Compound, Space group, Functional, Volume at 300 K with vibrations by a learned potential [Å³ per atom]
tetragonal La₄BiTe₃, "I4/mmm, #139", "a learned potential, at 300 K with vibrations, on a structure that the potential relaxed and DFT didn't", 33.84
tetragonal Fe₃B₂, "P4/mbm, #127", "a learned potential, at 300 K with vibrations, on a structure that the potential relaxed and DFT didn't", 8.81
rhombohedral MgCN₂ (magnesium cyanamide), "R3̄m, #166", "a learned potential, at 300 K with vibrations, on a structure that the potential relaxed and DFT didn't", 10.93